DFT results

At the PBEsol level, GaIn2As3 (space group P3m1, #156) shows a lattice constant a of 4.197 Å and a lattice constant c of 20.79 Å.

At the PBEsol+D3(BJ) level, Cu(110) (space group Fm-3m, #225) (5.1 Å slab) shows a work function of 4.6 eV. In experiments on the (110) surface of Cu (Fm-3m), the work function is 4.7 eV (fcc, (110) face).

At the PBE+D3 level, neutral Zn on the Te site (next to 3 Mg and 1 Zn) in ZnMgTe2 (space group Pmn21, #31) (32-atom simulation cell, with respect to the elemental phases) (remark: doubtful: it includes the strain energy of another functional's geometry) shows a defect formation energy of 3.8 eV.

According to PET-OMat-S (machine-learned potential), Ru2IrNiSi8 (space group P2/m) has a volume of 15 Å³ per atom.

According to PBE, substitutional Pd on the Co site in CoMg2O4 (space group Fd-3m, #227) (1 out of 4) (remark: doubtful) has a net spin moment of the cell of 7.001 μB and a largest spin moment on one atom of 3.030 μB.

At the PBE level, HgS(10-10) (space group P63mc, #186) (7.2 Å slab) (remark: doubtful: it includes the strain energy of another functional's geometry) shows a surface energy of 0.2 J/m².

According to r2SCAN, W2Se3S (space group Cm, #8) has a computed band gap of 1.0 eV.

According to PBE, the (001) surface of Hf3CN2 (space group I4/mmm) (6.9 Å film) has a work function of 2.3 eV.